Simulation summary

At the r2SCAN+rVV10 level, a full inhibitor layer of trimethoxy(phenyl)silane (bound by SiPh(OMe)3 → SiC9H13O3* + ½ H2) on Cu (111), bare (1.48 nm² periodic slab, molecular surface concentration 2.0 nm⁻²) (remark: the full layer is unfavourable at 200 °C and 100 Pa; this layer may not form) shows an average C-Cu distance in the surface bonds of 2.15 angstrom, an average O-Cu distance in the surface bonds of 2.14 angstrom, an average Bader charge on each molecule's largest adsorbed fragment of -0.44 e and a Δμz of the cell relative to the uninhibited surface, with z along the outward normal and positive meaning positive end outward of 1.45 e Å.